ReMo2TaSe8 (No. 25), neutral missing molybdenum atom (site 1 of 2), 24-atom cell | HSE06 (remark: doubtful) | total magnetic moment per cell: 0.089 μ_B
BeNaSb (No. 194), substitutional silicon impurity at the antimony site, 1 in 8 | r2SCAN (remark: doubtful) | total magnetic moment per cell: 0.274 μ_B | largest single-site spin moment (m_max): 0.059 μ_B
vanadium pentoxide (V2O5) (No. 9), neutral missing oxygen atom (site 4 of 5), 28-atom cell | PBEsol | total magnetic moment per cell: 2 μ_B | largest single-site spin moment (m_max): 0.391 μ_B
Li2MgTiO4 (I-4m2), neutral Li interstitial, 40-atom cell | r2SCAN+D3(BJ) (remark: doubtful) | total magnetic moment per cell: 0.111 μ_B | largest single-site spin moment (m_max): 0.022 μ_B